Simulation summary

FeNiZn2 in P4/mmm
functional: r²SCAN
density of states within about 0.4 eV of the Fermi energy: 0.490 states/eV per atom
spin polarization near E_F: -37.71 %
max. atomic spin moment m_s: 2.817 μB

Ta2Te3, neutral Te vacancy (site 3 of 3) in a sheet, 30-atom cell, Ta-rich
functional: MS-PBEl
remark: doubtful: it includes the strain energy of another functional's geometry
ΔE_f: 2.30 eV